Relaxed structures from a DFT study of these cases:
- interstitial He in RhSi (Pnma)
- a neutral Rh vacancy in RhSi (Pnma)
- He trapped at a vacancy of Rh in RhSi (Pnma)
- a neutral Si vacancy in RhSi (Pnma)
- He trapped at a vacancy of Si in RhSi (Pnma)
- He migration by the interstitial mechanism in RhSi (Pnma); on the way He takes a site of Si and pushes that atom out

They can include metastable forms, forms that only their symmetry keeps from distorting, and reference structures, such as a clean host or a free molecule. Many lattices were held, and may come from another functional. Learned potentials proposed many of the starting structures, and made any amorphous part.

A supercell (1 He, 48 Rh and 48 Si atoms), relaxed in r2SCAN:
97
Lattice="0 9.2835 6.3852 0 -9.2835 6.3852 11.102 0 -6.3852" pbc="T T T"
Si 10.09 -0.773 -3.558
Si 10.091 2.317 -3.552
Si 6.577 0.767 -2.837
Rh 8.316 -3.862 -1.901
Rh 8.321 -0.772 -1.903
Rh 8.317 2.317 -1.9
Rh 11.091 -6.966 -1.292
Rh 11.092 -3.862 -1.291
Rh 5.545 -0.772 -1.289
Rh 11.093 -0.773 -1.296
Rh 5.534 2.303 -1.304
Rh 11.092 2.316 -1.291
Rh 11.091 5.421 -1.291
Si 9.358 -5.405 -0.355
Si 3.794 -2.314 -0.354
Si 9.35 -2.325 -0.355
Si 3.794 0.77 -0.354
Si 9.35 0.78 -0.355
Si 9.358 3.861 -0.355
Si 9.351 6.957 -0.371
Si 7.297 -3.899 0.346
Si 7.34 -0.772 0.342
Si 7.297 2.354 0.346
Si 1.756 -0.772 0.366
Si 7.311 5.419 0.361
Rh 5.559 -5.437 1.3
Rh 5.551 -2.403 1.288
Rh 0.012 0.776 1.294
Rh 5.55 0.858 1.288
Rh 5.559 3.892 1.3
Rh 8.341 -8.509 1.897
Rh 8.346 -5.441 1.896
Rh 8.364 -2.436 1.887
Rh 2.783 -2.323 1.902
Rh 2.784 0.777 1.902
Rh 8.363 0.891 1.888
Rh 2.783 3.88 1.903
Rh 8.345 3.895 1.895
Rh 8.341 6.964 1.898
He 6.829 -0.774 2.563
Si 4.523 -6.979 2.83
Si 4.515 -3.896 2.837
Si 10.097 -3.877 2.839
Si 4.523 -0.773 2.806
Si 10.054 -0.772 2.813
Si 10.096 2.332 2.839
Si 4.516 2.35 2.837
Si 4.523 5.434 2.831
Si 10.09 5.421 2.833
Si 6.572 -5.448 3.544
Si 6.571 3.902 3.544
Si 6.577 6.971 3.548
Si 1.018 -5.416 3.562
Si 6.547 -2.459 3.616
Si 1.023 -2.319 3.557
Si 1.023 0.774 3.557
Si 6.547 0.913 3.617
Si 1.018 3.871 3.562
Rh 2.758 -6.978 4.488
Rh 2.76 -3.88 4.491
Rh 8.316 -3.908 4.493
Rh 2.772 -0.773 4.484
Rh 8.343 -0.771 4.524
Rh 2.76 2.335 4.49
Rh 8.316 2.364 4.493
Rh 2.758 5.433 4.489
Rh 2.771 8.512 4.49
Rh 5.525 -3.951 5.118
Rh 5.567 -0.774 5.055
Rh 5.525 2.406 5.119
Rh 5.534 5.436 5.082
Si 3.777 -5.436 6.034
Si 3.806 -2.32 6.007
Si 3.806 0.775 6.006
Si 9.351 0.783 6.015
Si 3.777 3.891 6.035
Si 1.76 -3.86 6.748
Si 1.76 -0.773 6.739
Si 7.313 -0.773 6.742
Si 1.76 2.315 6.747
Si 7.311 2.32 6.746
Si 1.754 -6.965 6.753
Si 1.754 5.419 6.753
Rh 0.018 -5.417 7.682
Rh 0.022 -2.32 7.679
Rh 5.567 -2.315 7.665
Rh 0.021 0.775 7.679
Rh 5.567 0.77 7.665
Rh 0.018 3.872 7.682
Rh 0.012 6.963 7.679
Rh 2.793 -2.312 8.282
Rh 2.793 0.767 8.28
Rh 2.783 3.859 8.289
Si 4.532 -0.772 9.212
Si 1.016 -2.31 9.935
Si 1.016 0.765 9.934
Rh 0.002 -0.771 11.472

A supercell (1 He, 48 Rh and 48 Si atoms), relaxed in r2SCAN:
97
Lattice="0 9.2835 6.3852 0 -9.2835 6.3852 11.102 0 -6.3852" pbc="T T T"
Si 10.096 -0.626 -3.696
Si 10.077 2.403 -3.538
Si 6.505 0.863 -2.867
Si 9.466 -2.32 -1.941
Rh 8.264 -0.448 -1.93
Rh 8.294 2.417 -1.884
Rh 11.071 -3.999 -1.38
Rh 11.07 -0.641 -1.38
Rh 11.093 -6.984 -1.297
Rh 5.532 -0.72 -1.307
Rh 11.094 2.344 -1.297
Rh 5.52 2.362 -1.292
Rh 11.088 5.412 -1.252
Si 3.806 -2.321 -0.372
Si 3.788 0.783 -0.365
Si 9.364 -5.468 -0.316
Si 9.364 0.828 -0.315
Si 9.349 3.859 -0.32
Si 9.336 6.964 -0.317
Si 7.306 -3.834 0.321
He 9.531 -2.312 0.261
Si 7.305 -0.806 0.322
Si 1.763 -0.766 0.375
Si 7.285 2.268 0.36
Si 7.319 5.401 0.444
Rh 5.567 -5.374 1.286
Rh 5.55 -2.32 1.284
Rh 5.567 0.734 1.286
Rh 0.032 0.91 1.273
Rh 5.557 3.842 1.291
Rh 8.332 -8.382 1.898
Rh 8.348 -5.317 1.91
Rh 2.775 -2.32 1.895
Rh 8.348 0.676 1.911
Rh 2.796 0.791 1.89
Rh 8.333 3.741 1.898
Rh 2.793 3.901 1.894
Rh 8.26 -2.321 2.025
Rh 8.379 6.965 2.051
Si 10.099 5.275 2.682
Si 4.517 -6.936 2.812
Si 4.521 -3.853 2.837
Si 4.521 -0.787 2.837
Si 10.077 2.238 2.847
Si 4.517 2.296 2.812
Si 4.552 5.412 2.828
Si 10.062 -3.84 2.901
Si 10.062 -0.802 2.901
Si 1.041 -5.478 3.52
Si 6.558 -5.381 3.549
Si 6.558 0.741 3.549
Si 1.042 0.838 3.521
Si 6.505 3.78 3.518
Si 1.019 -2.32 3.557
Si 6.55 -2.32 3.596
Si 1.039 3.899 3.571
Si 6.577 6.963 3.639
Rh 2.763 -6.958 4.477
Rh 2.752 -3.858 4.483
Rh 2.752 -0.782 4.483
Rh 8.294 2.226 4.501
Rh 2.764 2.318 4.477
Rh 8.265 5.092 4.453
Rh 2.77 5.417 4.485
Rh 2.77 8.51 4.485
Rh 8.305 -3.894 4.562
Rh 8.304 -0.746 4.561
Rh 5.536 -3.867 5.117
Rh 5.536 -0.773 5.117
Rh 11.088 -0.768 5.131
Rh 5.52 2.282 5.094
Rh 5.532 5.363 5.078
Si 3.789 -5.398 6.018
Si 3.814 -2.32 6.028
Si 3.789 0.758 6.018
Si 3.788 3.861 6.021
Si 9.349 0.783 6.065
Si 1.782 -6.92 6.739
Si 1.754 -3.853 6.72
Si 1.754 -0.788 6.72
Si 1.782 2.279 6.739
Si 7.285 2.375 6.745
Si 7.318 -0.757 6.829
Si 1.76 5.41 6.763
Rh 0.027 -5.33 7.688
Rh 5.608 -2.32 7.695
Rh 0.027 0.686 7.688
Rh 5.557 0.801 7.676
Rh 0.031 3.728 7.659
Rh 0.004 6.973 7.687
Rh 0.104 -2.322 7.811
Rh 2.832 -2.321 8.28
Rh 2.793 0.742 8.28
Rh 2.795 3.853 8.276
Si 4.552 -0.769 9.213
Si 1.051 -2.321 9.989
Si 1.039 0.744 9.956

A supercell (1 He, 48 Rh and 48 Si atoms), relaxed in r2SCAN:
97
Lattice="0 9.2835 6.3852 0 -9.2835 6.3852 11.102 0 -6.3852" pbc="T T T"
Si 10.073 -0.776 -3.574
Si 10.088 2.316 -3.553
Si 6.566 0.707 -2.844
Rh 8.318 -3.881 -1.938
Rh 8.316 -0.791 -1.913
Rh 8.323 2.239 -1.894
Rh 11.09 -6.949 -1.284
Rh 11.09 -3.871 -1.295
Rh 5.54 -0.805 -1.305
Rh 11.082 -0.767 -1.296
Rh 11.09 2.301 -1.289
Rh 11.092 5.398 -1.298
Rh 5.52 2.188 -1.23
Si 9.36 -5.401 -0.363
Si 3.767 -2.325 -0.392
Si 9.378 -2.322 -0.403
Si 9.357 3.821 -0.358
Si 9.307 6.99 -0.441
Si 3.774 0.733 -0.341
Si 9.355 0.732 -0.333
Si 7.322 -3.865 0.261
Si 1.742 -0.759 0.344
Si 7.311 5.425 0.315
Si 7.316 -0.768 0.353
Si 7.31 2.293 0.387
Rh 5.533 -2.266 1.223
Rh 5.568 0.732 1.332
Rh 0.021 0.782 1.295
Rh 5.561 3.857 1.276
Rh 11.089 6.973 1.268
Rh 5.575 -5.361 1.357
Rh 8.394 -2.352 1.808
Rh 8.34 -8.508 1.904
Rh 8.32 -5.362 1.899
Rh 2.747 -2.283 1.891
Rh 2.788 0.77 1.904
Rh 8.34 0.774 1.926
Rh 2.781 3.865 1.895
Rh 8.336 3.871 1.874
Rh 8.328 6.947 1.872
Si 4.497 -6.972 2.834
Si 10.142 -3.851 2.84
Si 4.359 -3.795 2.812
Si 6.683 -3.543 2.83
Si 10.082 -0.761 2.847
Si 4.517 2.326 2.824
Si 10.078 2.321 2.832
Si 4.519 5.408 2.811
Si 10.088 5.419 2.801
Si 4.505 -0.774 2.87
Si 0.988 -2.308 3.543
Si 6.569 3.869 3.523
Si 6.567 6.948 3.524
Si 1.007 -5.423 3.552
He 6.765 -1.597 3.634
Si 1.015 0.771 3.551
Si 6.549 0.842 3.581
Si 1.021 3.854 3.562
Si 6.563 -5.692 3.665
Rh 2.76 -6.972 4.494
Rh 8.345 -3.965 4.485
Rh 2.739 -3.867 4.504
Rh 2.728 -0.768 4.487
Rh 2.762 2.322 4.492
Rh 8.309 2.377 4.49
Rh 2.761 5.397 4.485
Rh 2.773 8.51 4.473
Rh 8.364 -0.554 4.564
Rh 5.547 -3.889 5.042
Rh 5.531 2.374 5.116
Rh 5.532 5.391 5.073
Rh 5.45 -0.656 5.193
Si 3.815 -5.412 6.001
Si 3.824 -2.317 5.996
Si 3.787 0.788 6.039
Si 3.786 3.873 6.043
Si 9.368 0.837 6.062
Si 1.764 -6.959 6.748
Si 1.762 -0.779 6.742
Si 1.742 5.423 6.749
Si 1.757 -3.862 6.758
Si 7.298 -0.767 6.752
Si 1.752 2.313 6.752
Si 7.308 2.336 6.768
Rh 5.564 -2.361 7.647
Rh 0.001 -5.415 7.688
Rh 0.031 -2.297 7.675
Rh 0.014 0.768 7.689
Rh 5.559 0.813 7.714
Rh 0.014 3.855 7.675
Rh 2.795 -2.324 8.283
Rh 2.782 0.767 8.282
Rh 2.78 3.868 8.293
Si 4.538 -0.793 9.185
Si 1.028 -2.315 9.947
Si 1.019 0.777 9.945
Rh 0.011 -0.766 11.47

A supercell (1 He, 48 Rh and 48 Si atoms), relaxed in r2SCAN:
97
Lattice="0 9.2835 6.3852 0 -9.2835 6.3852 11.102 0 -6.3852" pbc="T T T"
Si 10.064 2.317 -3.566
Si 10.105 -0.817 -3.529
Si 6.566 0.743 -2.803
Rh 8.344 -3.804 -1.955
Rh 8.31 -0.811 -1.859
Rh 8.317 2.296 -1.904
Rh 11.097 -6.965 -1.279
Rh 5.536 -0.776 -1.263
Rh 11.091 -0.78 -1.282
Rh 5.54 2.319 -1.312
Rh 11.098 2.311 -1.291
Rh 11.083 5.403 -1.289
Si 9.513 -5.346 -0.37
Si 7.189 -5.096 -0.367
Si 3.798 0.769 -0.355
Si 9.361 0.772 -0.357
Si 9.358 3.853 -0.374
Si 9.34 6.937 -0.389
Si 3.794 -2.313 -0.338
Si 9.376 -2.318 -0.321
Si 7.308 2.315 0.34
Si 7.312 5.395 0.338
Si 1.756 -0.776 0.375
Si 7.322 -0.72 0.388
He 7.181 -3.24 0.603
Rh 5.533 -5.522 1.297
Rh 0.017 0.761 1.307
Rh 5.568 0.822 1.302
Rh 5.561 3.853 1.262
Rh 5.513 -2.113 1.37
Rh 8.338 -5.468 1.864
Rh 2.764 -2.32 1.898
Rh 2.789 0.783 1.914
Rh 8.346 0.816 1.928
Rh 8.345 3.837 1.891
Rh 2.791 3.861 1.903
Rh 8.338 6.93 1.892
Rh 8.358 -8.647 1.965
Rh 8.434 -2.194 2.013
Si 4.52 -7.018 2.839
Si 10.054 -3.874 2.809
Si 4.571 -3.849 2.756
Si 4.52 2.33 2.835
Si 4.502 5.411 2.8
Si 10.108 5.406 2.808
Si 10.096 -0.761 2.857
Si 4.51 -0.719 2.873
Si 10.09 2.319 2.857
Si 6.568 -5.414 3.513
Si 1.034 -2.312 3.543
Si 6.552 3.876 3.465
Si 6.564 6.971 3.548
Si 1.033 -5.412 3.562
Si 6.58 -2.318 3.566
Si 1.014 0.773 3.562
Si 6.57 0.783 3.582
Si 1.022 3.868 3.571
Rh 2.761 -6.979 4.487
Rh 2.789 -3.864 4.465
Rh 8.314 -3.917 4.46
Rh 2.755 -0.772 4.492
Rh 8.32 -0.74 4.529
Rh 2.777 2.317 4.5
Rh 2.747 5.437 4.489
Rh 2.76 8.499 4.503
Rh 8.301 2.368 4.554
Rh 5.49 5.405 5.016
Rh 5.55 -3.891 5.069
Rh 0.029 -3.835 5.089
Rh 5.537 -0.782 5.101
Rh 11.097 -0.786 5.098
Rh 5.559 2.372 5.096
Si 3.791 -5.416 6
Si 3.804 -2.33 6.01
Si 3.79 0.762 6.028
Si 9.381 0.76 6.032
Si 3.739 3.883 6.037
Si 1.786 -3.863 6.741
Si 1.761 -0.783 6.75
Si 7.312 -0.845 6.737
Si 1.77 -6.974 6.75
Si 1.757 2.302 6.76
Si 1.747 5.415 6.76
Si 7.313 2.038 6.858
Rh 0.039 -5.423 7.703
Rh 0.047 -2.322 7.686
Rh 5.562 -2.344 7.67
Rh 5.554 0.683 7.686
Rh 0.015 0.771 7.693
Rh 0.013 3.843 7.684
Rh 0.002 6.955 7.671
Rh 2.795 -2.322 8.288
Rh 2.787 0.747 8.295
Rh 2.786 3.845 8.286
Si 4.52 -0.821 9.249
Si 1.013 -2.333 9.942
Si 1.024 0.763 9.953

A supercell (1 He, 47 Rh and 48 Si atoms), relaxed in r2SCAN:
96
Lattice="0 9.2835 6.3852 0 -9.2835 6.3852 11.102 0 -6.3852" pbc="T T T"
Si 10.057 -0.763 -3.58
Si 10.058 2.309 -3.58
Si 6.573 0.774 -2.823
Rh 8.316 -3.879 -1.9
Rh 8.316 -0.79 -1.897
Rh 8.316 2.337 -1.897
Rh 11.081 -6.961 -1.265
Rh 11.092 -3.88 -1.298
Rh 5.537 -0.771 -1.29
Rh 11.095 -0.78 -1.324
Rh 5.536 2.318 -1.29
Rh 11.094 2.327 -1.323
Rh 11.091 5.426 -1.298
Si 9.353 -5.435 -0.357
Si 3.791 -2.313 -0.358
Si 9.348 -2.335 -0.363
Si 9.34 0.773 -0.376
Si 9.347 3.882 -0.363
Si 9.353 6.981 -0.357
Si 3.775 0.773 -0.348
Si 7.308 -3.872 0.361
Si 1.751 -0.792 0.381
Si 7.307 -0.777 0.361
Si 7.306 2.323 0.361
Si 7.308 5.419 0.361
He 0.047 0.773 1.154
Rh 5.565 -5.424 1.297
Rh 5.563 -2.327 1.293
Rh 5.558 0.773 1.294
Rh 5.562 3.873 1.293
Rh 8.391 -8.509 1.915
Rh 8.338 -5.42 1.893
Rh 2.791 -2.33 1.907
Rh 8.337 -2.323 1.893
Rh 2.759 0.772 1.904
Rh 8.338 0.773 1.893
Rh 2.79 3.876 1.907
Rh 8.337 3.869 1.892
Rh 8.337 6.967 1.893
Si 4.535 -6.967 2.836
Si 4.533 -3.874 2.83
Si 10.082 -3.854 2.83
Si 4.54 -0.779 2.827
Si 10.08 -0.763 2.828
Si 4.54 2.325 2.827
Si 10.08 2.309 2.827
Si 4.532 5.421 2.83
Si 10.082 5.4 2.83
Si 1.019 -2.328 3.543
Si 1.019 3.874 3.544
Si 1.028 -5.424 3.551
Si 6.571 -5.416 3.558
Si 6.567 -2.325 3.552
Si 1.088 0.774 3.601
Si 6.567 0.773 3.551
Si 6.567 3.872 3.552
Si 6.571 6.962 3.558
Rh 2.76 -6.966 4.484
Rh 2.765 -3.883 4.489
Rh 8.315 -3.857 4.485
Rh 2.776 -0.786 4.49
Rh 8.309 -0.781 4.472
Rh 2.776 2.333 4.49
Rh 8.309 2.328 4.47
Rh 2.764 5.429 4.488
Rh 2.76 8.513 4.484
Rh 5.539 -3.871 5.092
Rh 5.543 -0.775 5.092
Rh 11.081 -0.777 5.121
Rh 5.542 2.322 5.092
Rh 5.539 5.417 5.092
Si 3.791 -5.425 6.027
Si 3.799 -2.33 6.026
Si 3.804 0.773 6.021
Si 9.326 0.774 6.002
Si 3.799 3.876 6.026
Si 1.758 -3.863 6.75
Si 1.756 -0.771 6.742
Si 7.313 -0.771 6.747
Si 1.756 2.318 6.742
Si 7.313 2.318 6.746
Si 1.758 5.409 6.75
Si 1.751 -6.945 6.766
Rh 0.012 -5.394 7.687
Rh 0.014 -2.304 7.677
Rh 5.565 -2.313 7.682
Rh 0.012 0.773 7.664
Rh 5.58 0.773 7.68
Rh 0.013 3.85 7.676
Rh 0.012 6.941 7.687
Rh 2.789 -2.314 8.282
Rh 2.789 0.773 8.283
Rh 2.79 3.86 8.281
Si 4.534 -0.77 9.221
Si 1.027 -2.314 9.937
Si 1.009 0.773 9.948

A supercell (1 He, 48 Rh and 47 Si atoms), relaxed in r2SCAN:
96
Lattice="0 9.2835 6.3852 0 -9.2835 6.3852 11.102 0 -6.3852" pbc="T T T"
Si 10.086 -0.723 -3.55
Si 10.106 2.415 -3.504
Si 6.57 0.782 -2.832
Rh 8.32 -3.844 -1.908
Rh 8.313 -0.752 -1.894
Rh 8.287 2.333 -1.897
Rh 11.08 -7.032 -1.328
Rh 11.08 -3.799 -1.327
Rh 5.54 -0.765 -1.288
Rh 11.086 -0.766 -1.294
Rh 5.529 2.325 -1.29
Rh 11.034 2.324 -1.232
Rh 11.033 5.413 -1.233
Si 9.337 -5.416 -0.412
Si 9.347 -2.313 -0.353
Si 3.797 0.785 -0.359
Si 9.362 0.794 -0.362
Si 9.351 3.868 -0.353
Si 9.361 6.943 -0.362
Si 3.813 -2.289 -0.344
Si 7.308 -3.873 0.353
Si 7.313 -0.781 0.37
Si 1.756 -0.738 0.373
Si 7.307 2.321 0.37
Si 7.307 5.415 0.371
Rh 11.054 -5.416 1.171
Rh 5.545 -5.415 1.284
Rh 5.573 -2.317 1.3
Rh 5.568 0.781 1.302
Rh 0.022 0.861 1.31
Rh 5.586 3.868 1.315
Rh 2.849 3.867 1.788
Rh 8.353 -8.479 1.903
Rh 8.317 -5.415 1.887
Rh 8.352 -2.351 1.904
Rh 2.788 -2.307 1.89
Rh 2.794 0.833 1.911
Rh 8.344 0.759 1.894
Rh 8.347 3.867 1.906
Rh 8.344 6.978 1.896
Si 4.52 -6.96 2.822
Si 4.519 -3.871 2.822
Si 4.526 -0.766 2.83
Si 10.086 -0.824 2.835
Si 10.09 2.3 2.81
Si 10.089 5.436 2.81
Si 10.105 -3.962 2.88
Si 4.532 2.318 2.862
Si 4.532 5.418 2.862
He 1.412 3.865 3.278
Si 6.552 -5.415 3.54
Si 1.026 -2.289 3.535
Si 0.994 -5.415 3.565
Si 6.57 -2.33 3.554
Si 6.576 0.767 3.559
Si 1.01 0.854 3.576
Si 6.588 3.868 3.57
Si 6.576 6.969 3.56
Rh 2.753 -6.967 4.483
Rh 2.753 -3.864 4.484
Rh 8.287 -3.88 4.49
Rh 2.758 -0.793 4.487
Rh 8.313 -0.795 4.491
Rh 8.32 2.296 4.476
Rh 2.758 8.529 4.487
Rh 2.785 2.19 4.563
Rh 2.784 5.546 4.563
Rh 5.529 -3.872 5.096
Rh 5.54 -0.783 5.097
Rh 11.086 -0.781 5.091
Rh 5.554 2.32 5.092
Rh 5.554 5.416 5.092
Si 3.814 -5.415 6.01
Si 3.797 -2.332 6.027
Si 3.814 0.741 6.042
Si 9.347 0.765 6.032
Si 3.758 3.868 5.984
Si 1.728 -6.948 6.716
Si 1.728 -3.883 6.717
Si 7.308 2.326 6.738
Si 1.756 -0.81 6.758
Si 7.313 -0.766 6.755
Si 1.739 2.338 6.756
Si 1.739 5.398 6.755
Rh 0.021 -2.408 7.695
Rh 5.568 -2.329 7.687
Rh 0.017 0.704 7.693
Rh 5.573 0.77 7.685
Rh 0.006 3.868 7.688
Rh 0.016 7.031 7.694
Rh 2.794 -2.38 8.297
Rh 2.789 0.76 8.275
Rh 2.775 3.868 8.294
Si 4.527 -0.781 9.215
Si 1.026 0.742 9.92
Si 1.009 -2.402 9.96
